Calculated properties

At the r2SCAN with HSE06 band edges level, a RhTi/HfO2 gate stack (remark: a learned potential made the glass; doubtful) shows an E_F − E_v at the interface of 4.07 eV.

At the r2SCAN with HSE06 band edges level, a Co3Pb/ZrO2 gate stack (remark: a learned potential made the glass; doubtful) shows an E_F − E_v at the interface of 3.58 eV.

According to r2SCAN with HSE06 band edges, a Ti3In/ZrO2 gate stack (remark: a learned potential made the glass; doubtful) has an E_F − E_v at the interface of 4.08 eV.

At the r2SCAN+rVV10 with HSE06 band edges level, TiN(100) [Fm-3m] deposited on PbS(100) [Fm-3m] (remark: this method failed a lab check: a barrier's change between two metals on one substrate) shows an E_F − E_v at the interface of 1.16 eV.

According to r2SCAN with HSE06 band edges, a Cd3Ti/SiO2 gate stack (remark: a learned potential made the glass; doubtful) has an E_F − E_v at the interface of 5.53 eV.

According to r2SCAN with HSE06 band edges, a NbPt/HfSiO4 gate stack (remark: a learned potential made the glass; doubtful) has an E_F − E_v at the interface of 4.54 eV.

At the r2SCAN with hybrid band edges level, amorphous Al0.9Si0.1O1.55 on GaN (remark: a learned potential made the glass) shows a valence band discontinuity (hole barrier) of 1.67 eV.

According to r2SCAN with HSE06 band edges, a Mo3Ir/HfSiO4 gate stack (remark: a learned potential made the glass; doubtful) has an E_F − E_v at the interface of 4.48 eV.

According to r2SCAN with hybrid band edges, the Si0.8B0.2O1.9/GaN interface (remark: a learned potential made the glass) has a valence band discontinuity (hole barrier) of 2.76 eV.

According to r2SCAN with hybrid band edges, the Sc0.9Sr0.1O1.45/4H-SiC interface (remark: a learned potential made the glass) has a valence band discontinuity (hole barrier) of 2.19 eV.

At the r2SCAN+rVV10 with HSE06 band edges level, Ta4AlC3(0001) [P63/mmc] deposited on Bi2OS2(001) [P4/nmm] (remark: this method failed a lab check: a barrier's change between two metals on one substrate) shows an E_F − E_v at the interface of 1.44 eV.

According to r2SCAN with HSE06 band edges, InW on amorphous ZrO2 (remark: a learned potential made the glass; doubtful) has an E_F − E_v at the interface of 3.87 eV.